Within r²SCAN ΔSCF on HSE06 geometries, an O atom (bonded to 4 La at 2.27 to 2.55 Å; 4.4 Å from the defect's centre; 5.0 Å into the amorphous La2O3 from the interface) at an O vacancy (charge 0; 3.5 Å into the amorphous La2O3 from the interface) in a stack of all-amorphous La2O3-on-HfO2 stack (remark: atoms' shifts narrowly missed their lab check; one small model of the interface; includes a wider rearrangement of the stack; atoms move off their sites; the atoms were relaxed in a higher electronic state) is found to have an O 1s BE shift vs. the same atom without the defect of 0.02 eV.

Within HSE06 ΔSCF on r²SCAN geometries, an O atom (of a hydroxyl; neighbours Ga at 1.96 Å (which has 5 O), In at 2.26 Å (6 O), In at 2.26 Å (6 O); H at 1.004 Å; 1.0 Å from the defect) at interstitial H (charge +1; as a hydroxyl; nearest metals Ga at 2.5 Å, Ga at 2.5 Å, Zn at 2.6 Å, In at 2.7 Å and In at 2.7 Å) in amorphous phase of In-Ga-Zn-O with 2:1:2 cation stoichiometry (remark: a learned potential made the glass; includes a lasting rearrangement of the glass; without the cell's charged background, about 0.2 eV higher per unit of positive charge) is found to have an O 1s core-level binding energy shift relative to the O average in the defect-free film of 1.69 eV.